triclinic Li3BiBrCl5 (P1) by DFT-PBEsol -> calculated density 3.51 g/cm^3